With vdW-DF-cx, we obtain for monoclinic Ge₂AsS₂ (space group C2/m) a volume of 21.8 Å³/atom.

Calculations on tetragonal CuAl₂PN₄ (space group I4̄) with DFT (r2SCAN) yield a volume of 9.9 Å³/atom.

Calculations on monoclinic Sr₄Sm₄Ga₃AlO₁₆ (space group C2) with DFT (r2SCAN) yield a volume of 12.8 Å³/atom.

Calculations on monoclinic AgAl₁₆O₂₄ (space group C2/m) with DFT (r2SCAN) yield a volume of 10.6 Å³/atom.

Calculations on orthorhombic CsRbTe₃ (space group Cmc2₁) with r²SCAN+rVV10 yield a volume of 42.7 Å³/atom.

With DFT (r2SCAN), we obtain for cubic AgCr₂O₄ (space group Fd3̄m) a volume of 11.2 Å³/atom.

Calculations on CeOs2B2 (space group Fddd) with DFT (r2SCAN) yield a volume of 14.9 Å³/atom.

With DFT (r2SCAN), we obtain for TlInF4 (space group Pbcm) a volume of 17.1 Å³/atom.

Calculations on triclinic BaZn₃(NH₂)₃ClF₄ (space group P1) with hybrid DFT (HSE06) yield a volume of 13.4 Å³/atom.

Calculations on monoclinic Ba₂LaYPd₄ (space group P2/c) with DFT (r2SCAN) yield a volume of 27.7 Å³/atom.

Calculations on Cu7Al2O10 (space group C2/m) with DFT (PBEsol) yield a volume of 10.3 Å³/atom.

Calculations on monoclinic Ca₃GdPd₁₁AuO₁₆ (space group Cm) with DFT (r2SCAN) yield a volume of 12.2 Å³/atom.